Calculated properties

Ni2PdSe2 (I4/mmm, tetragonal) | DFT-r2SCAN (remark: the magnetic order is undecided) | maximum local magnetic moment 0.38 μB | Js 0.00 T | magnitude of the spin polarization at the Fermi level 0.00 % | energy advantage of parallel spin alignment over the best alternative arrangement -2 meV per magnetic atom